First-principles data

Ta-Co-Zn compound Ta2CoZn [P4/mmm] | PET-OMat-S (machine-learned potential) | Voigt–Reuss–Hill shear modulus: 54.53 GPa | Young's modulus E in the Hill approximation: 147.2 GPa | elastic constant C11: 216.1 GPa | elastic constant C12: 120.0 GPa | elastic constant C13: 144.9 GPa | elastic constant C33: 227.1 GPa